Calculated properties

Compound  Space group  Theory  Plasma frequency [eV]  Rms Fermi velocity [×10⁵ m/s]  Resistivity times mean free path [×10⁻¹⁶ Ω m²]  Lowest plasma frequency [eV]  Highest plasma frequency [eV]  Resistivity times mean free path along best axis [×10⁻¹⁶ Ω m²]
La₂YSe₄  #63  r2SCAN+rVV10  2.08  3.32  43.9  1.03  3.01  24.4
CaPt₂Ge₂  #12  DFT (r2SCAN)  4.66  7.31  17.4  3.79  5.16  15.0
Sn3Sb8  R-3m  r2SCAN+rVV10  3.00  7.03  42.8  2.42  3.25  37.5
Cs₃Sc₂ThTe₆  #12  r2SCAN+rVV10  1.75  3.00  50.9  1.17  1.99  40.4
Sr₂Mo₂N₅  #25  DFT (r2SCAN)  2.14  3.12  36.4  1.75  2.44  32.5
La2Au4Zn5  Fmmm  DFT (r2SCAN)  3.43  4.92  22.5  2.77  3.99  17.2
YMg₃Ru  #11  DFT (r2SCAN)  3.28  3.94  19.5  2.92  3.63  16.5
NbCoNi  #63  DFT (r2SCAN)  2.17  2.22  26.2  2.14  2.19  23.4